Computed values

With r2SCAN, we obtain for a free-standing 2.96 nm thick (101) film of Pt2Si (space group I4/mmm) (27 atomic layers, both faces Pt-terminated and cut 0.82 Å above the next Si layer, 300 K, current along [010], by projection on atomic spheres) a share of the ballistic conductance (layer 1 from the top, Pt) of 5.9 %, a share of the ballistic conductance (layer 2 from the top, Si) of 1.2 %, a share of the ballistic conductance (layer 3 from the top, Pt) of 5.3 %, a share of the ballistic conductance (layer 4 from the top, Pt) of 5.0 %, a share of the ballistic conductance (layer 5 from the top, Si) of 0.9 % and a share of the ballistic conductance (layer 6 from the top, Pt) of 5.1 %.
With r2SCAN, we obtain for a free-standing (110) nanofilm (thickness 4.09 nm) of WSi$_2$ (tungsten silicide) (space group I4/mmm) (decomposed using atomic-sphere projections, conduction along [1$\bar{1}$$\bar{1}$] at 300 K, film of 18 atomic planes) a share of the ballistic conductance (layer 13 from the top, W/Si) of 3.0 %, a share of the ballistic conductance (layer 14 from the top, W/Si) of 3.1 %, a share of the ballistic conductance (layer 15 from the top, W/Si) of 3.8 %, a share of the ballistic conductance (layer 16 from the top, W/Si) of 4.5 %, a share of the ballistic conductance (layer 17 from the top, W/Si) of 5.6 % and a share of the ballistic conductance (layer 18 from the top, W/Si) of 19.8 %.
Calculations on a free-standing wire, 0.87 nm across and running along [110], of Co (cobalt metal) (space group Fm$\bar{3}$m) (14 atoms/cell, 300 K, I ∥ wire axis, site-projected within atomic spheres) with PBEsol (remark: a lower magnetic state may have been missed) yield a share of the ballistic conductance (on the undercoordinated atoms) of 74.0 %.
Calculations on a free-standing (100) nanofilm (thickness 0.45 nm) of OsAl (space group Pm$\bar{3}$m) (3 atomic layers thick, Al-terminated top and bottom, current in the [010] direction at 300 K, site-projected within atomic spheres) with r2SCAN (remark: the relaxation wasn't fully converged; magnetic here, unlike the bulk, perhaps spuriously) yield a share of the ballistic conductance (layer 1 from the top, Al) of 12.7 % and a share of the ballistic conductance (layer 2 from the top, Os) of 74.6 %.